DFT results

Cu₂GeO₅Pd (No. 10)
functional: r2SCAN
density: 6.72 g/cm³
energy above competing phases: 121 meV/atom
cohesive energy: 4.30 eV/atom
states at Fermi level: 0.19 per eV per atom

Ti2Si5 (P-4m2)
functional: r2SCAN
formation energy: -0.42 eV/atom

Ge₃N₅Y (No. 14)
functional: r2SCAN
density: 5.42 g/cm³
energy above competing phases: -17 meV/atom
cohesive energy: 4.99 eV/atom

Na₃SbSe₃Te (No. 160), (02-21) surface
functional: r²SCAN+rVV10
remark: may be polar
surface energy: 0.46 J/m2

HfRu2Te6 (Pbca)
functional: r²SCAN+rVV10
formation energy: -0.40 eV/atom

CrIr₂O₇ (No. 65)
functional: r²SCAN+rVV10
formation energy: -1.25 eV/atom

CaCo3Cu5 (Amm2)
functional: r2SCAN
remark: the magnetic order is undecided
largest atomic moment: 1.96 μB
magnetisation: 0.52 T
size of the spin polarisation at Fermi level: 36 %
lead of parallel spins over the best other order: 0.0 meV per magnetic atom

Ca₂F₃PSn (No. 1)
functional: r2SCAN
density: 3.10 g/cm³
energy above competing phases: 440 meV/atom
cohesive energy: 4.42 eV/atom